Q: What does DFT-r2SCAN give for RhPt6Sb in P4/mmm?
A: The states at Fermi level with spin-orbit coupling is 1.10 per eV per atom.

Task: estimate the r²SCAN+rVV10 result for Ba₂AgHfSe₅ in Cmc2₁.
Answer: states at Fermi level with spin-orbit coupling 0.36 per eV per atom

Task: estimate the DFT-r2SCAN result for SrCa₂Pd₂Pt₇ in R3̄m.
Answer: states at Fermi level with spin-orbit coupling 0.48 per eV per atom

Task: estimate the DFT-r2SCAN result for Mn₄Sb₃Te in P6̄m2.
Answer: states at Fermi level with spin-orbit coupling 0.36 per eV per atom

Task: estimate the DFT-r2SCAN result for SrPd₇Bi₂P₂ in C2/m.
Answer: states at Fermi level with spin-orbit coupling 0.42 per eV per atom

Task: estimate the DFT-r2SCAN result for Sr₂IrPd₃Ge₄ in P4̄m2.
Answer: states at Fermi level with spin-orbit coupling 0.45 per eV per atom

Task: estimate the DFT-r2SCAN result for HfFe6Si6 in P6/mmm.
Answer: states at Fermi level with spin-orbit coupling 0.35 per eV per atom and cohesive energy with spin-orbit coupling 5.10 eV/atom

Task: estimate the DFT-r2SCAN result for Pt₅Cu₃ in R3̄m.
Answer: states at Fermi level with spin-orbit coupling 0.54 per eV per atom and cohesive energy with spin-orbit coupling 4.83 eV/atom

Task: estimate the DFT-r2SCAN result for YMg₅Pt₂ in Immm.
Answer: states at Fermi level with spin-orbit coupling 0.44 per eV per atom and cohesive energy with spin-orbit coupling 3.49 eV/atom

Task: estimate the DFT-r2SCAN result for HfTiPd in I4mm.
Answer: states at Fermi level with spin-orbit coupling 0.59 per eV per atom

Task: estimate the DFT-r2SCAN result for Ca3IrGa3 in C2/m.
Answer: states at Fermi level with spin-orbit coupling 0.63 per eV per atom

Q: What does DFT-r2SCAN give for LaIrC₂ in Amm2?
A: The states at Fermi level with spin-orbit coupling is 0.15 per eV per atom and the cohesive energy with spin-orbit coupling is 6.75 eV/atom.

Task: estimate the DFT-r2SCAN result for Hf₂Rh₂Ag in P4/mbm.
Answer: states at Fermi level with spin-orbit coupling 0.66 per eV per atom

Task: estimate the DFT-r2SCAN result for W₂As₃ in P2₁/m.
Answer: states at Fermi level with spin-orbit coupling 0.36 per eV per atom

Q: What does r²SCAN+rVV10 give for NiGePoO in P4/nmm?
A: The states at Fermi level with spin-orbit coupling is 0.27 per eV per atom.

Q: What does DFT-r2SCAN give for GdThAu2 in Pmn21?
A: The states at Fermi level with spin-orbit coupling is 0.82 per eV per atom.

Task: estimate the r²SCAN+rVV10 result for CsK2Te6 in C2/m.
Answer: states at Fermi level with spin-orbit coupling 0.27 per eV per atom

Task: estimate the r²SCAN+rVV10 result for Bi₂Nb₃Se₆ in P6₃/mcm.
Answer: states at Fermi level with spin-orbit coupling 0.40 per eV per atom

Q: What does DFT-r2SCAN give for AgPt(PO₄)₂ in P1̄?
A: The states at Fermi level with spin-orbit coupling is 0.34 per eV per atom.

Q: What does DFT-r2SCAN give for TiPd₈Sb₂ in C2/m?
A: The states at Fermi level with spin-orbit coupling is 0.34 per eV per atom.

Task: estimate the DFT-r2SCAN result for Tb₂ReC₂ in Pnma.
Answer: states at Fermi level with spin-orbit coupling 0.37 per eV per atom

Task: estimate the DFT-r2SCAN result for Y₆AuS₅ in C2/m.
Answer: states at Fermi level with spin-orbit coupling 0.32 per eV per atom

Task: estimate the r²SCAN+U+rVV10 result for PuVCl₆ in C2/m.
Answer: states at Fermi level with spin-orbit coupling 0.44 per eV per atom

Task: estimate the DFT-r2SCAN result for Lu3Ir in Pnma.
Answer: states at Fermi level with spin-orbit coupling 0.60 per eV per atom and cohesive energy with spin-orbit coupling 5.40 eV/atom

Q: What does DFT-r2SCAN give for NiRh₃Pt₁₂ in P4/mmm?
A: The states at Fermi level with spin-orbit coupling is 1.27 per eV per atom and the cohesive energy with spin-orbit coupling is 5.17 eV/atom.

Q: What does DFT-r2SCAN give for Ti₅ZnSb₃ in P6₃/mcm?
A: The states at Fermi level with spin-orbit coupling is 0.46 per eV per atom.

Task: estimate the DFT-r2SCAN result for LaNi₂Sn₂ in P4/nmm.
Answer: states at Fermi level with spin-orbit coupling 0.63 per eV per atom

Q: What does DFT-r2SCAN give for Fe₃CuSb₁₂ in R3̄?
A: The states at Fermi level with spin-orbit coupling is 0.02 per eV per atom.

Q: What does DFT-r2SCAN give for Ca₂LaNi₆Pt₃ in R3̄m?
A: The states at Fermi level with spin-orbit coupling is 0.58 per eV per atom and the cohesive energy with spin-orbit coupling is 4.69 eV/atom.

Task: estimate the DFT-r2SCAN result for LaSc₂Ir₂ in I4/mmm.
Answer: states at Fermi level with spin-orbit coupling 0.64 per eV per atom and cohesive energy with spin-orbit coupling 5.80 eV/atom

Task: estimate the DFT-r2SCAN result for Mg4HfPt15 in P4/mmm.
Answer: states at Fermi level with spin-orbit coupling 0.86 per eV per atom and cohesive energy with spin-orbit coupling 5.21 eV/atom

Task: estimate the DFT-r2SCAN result for Zr2CoIr3Si4 in P-4m2.
Answer: states at Fermi level with spin-orbit coupling 0.43 per eV per atom and cohesive energy with spin-orbit coupling 6.26 eV/atom